Calculated properties

formula & space group & theory & remark & result & measured \\
\hline
rock-salt MnN & Fm-3m, no. 225 & GGA-PBEsol & not the ground state & density of states within about 0.4 eV of the Fermi energy 0.619 states/eV per atom; spin polarization near EF -22.71 %; maximum atom-resolved spin moment 2.385 μB & MnN (θ, tetragonally distorted rocksalt, I4/mmm): ordered moment = 3.3 μB (for Mn, 298 K, neutron powder diffraction) \\
LaAu2Ag2 & I4/mmm, no. 139 & r2SCAN+SOC & doubtful: it includes the strain energy of another functional's geometry & formation energy -0.49 eV per atom & - \\